Nb3Ti2Si3 [P6_3/mcm]
functional: PET-OMAD-S (machine-learned potential)
formation energy: -0.76 eV per atom

TaZrN [P4/nmm]
functional: PBEsol
formation energy: -0.88 eV per atom

CsCuCl2 [Cmcm]
functional: LDA
remark: doubtful: it includes the strain energy of another functional's geometry
formation energy: -1.38 eV per atom

ordered In0.5Ga0.5 [Pm-3m]
functional: RPBE
formation energy: 0.04 eV per atom